DFT results

r2SCAN meta-GGA predicts that InPd5Si (No. 123) has a Re εr at 633 nm wavelength of -7.4 and an Im(ε) at 633 nm of 28.
r2SCAN meta-GGA predicts that Mg5Rh3 (Cmmm) has a ħω_p of 3.71 eV, a Fermi velocity vF (rms) of 6.14 ×10⁵ m/s, a product of resistivity and mean free path of 23.9 ×10⁻¹⁶ Ω m², a lowest Drude plasma frequency of 2.87 eV, a largest principal plasma frequency of 4.54 eV and a resistivity scaling figure of merit ρλ for the best axis of 17.8 ×10⁻¹⁶ Ω m².
r2SCAN meta-GGA gives RbZn2HP2O8 (No. 2) a stiffness matrix element C44 of 18.7 GPa, a stiffness matrix element C55 of 17.5 GPa, a stiffness matrix element C66 of 12.4 GPa, a stiffness matrix element C14 of -0.8 GPa, a stiffness matrix element C15 of 7.6 GPa and a stiffness matrix element C16 of 0.1 GPa.
r²SCAN + SOC predicts that C14H10Cl3NO4 (No. 5) has a hole-band spin splitting of 0.00 meV and a conduction band spin-splitting energy of 0.00 meV.